At the hybrid DFT (HSE06) level, monoclinic CsCrTe2 (C2/m, #12) shows a maximum spin magnetic moment on a single atom of 3.439 μ_B. According to revTPSS, hexagonal Zr4GaC2P (P-6m2, #187) has a density of states within about 0.4 eV of the Fermi energy of 0.419 states/eV per atom. At the DFT (r2SCAN) level, the (100) surface of CuCd2InS4 (I-42m) (5.6 Å film) shows a computed electronic band gap of 1.30 eV. According to r2SCAN+SOC, a Si_As center in trigonal In2Ga4As3Sb3 (P31m, #157) (site fraction 1/9) (remark: doubtful: it includes the strain energy of another functional's geometry) has a substitution energy of 1.29 eV. At the DFT-PBEsol level, the (001) surface of orthorhombic CaZnSn (Pnma, #62) (slab thickness = 15.9 Å) shows a density of states within about 0.2 eV of the Fermi energy of 0.305 states/eV per atom. According to PET-OMat-S (machine-learned potential), tetragonal CdZnSi2As4 (I-4, #82) has an elastic stiffness c44 of 46.32 GPa, a Poisson's ratio νH in the Hill approximation of 0.262, a polycrystalline longitudinal sound velocity of 4.804 km s⁻¹, a polycrystalline shear wave velocity of 2.728 km s⁻¹ and a Debye temperature (elastic) of 315.2 K. At the vdW-DF3-opt1 level, the (010) surface of monoclinic Bi3AsSe3 (P21/m, #11) (slab thickness = 10.5 Å) shows a computed electronic band gap of 0.25 eV. At the DFT (r2SCAN) level, the (010) surface of CuSbSe (Pnma) (6.1 Å film) shows an electron affinity (EA) of 4.31 eV.